optPBE-vdW predicts that Ge5 Si1 Sn2 in P3m1 has an average volume per atom of 27 A^3/atom. PBEsol gives Co4 Ga3 Ge1 in P4/mmm (uniaxially strained by +0.5% along [110]) an average volume per atom of 12 A^3/atom.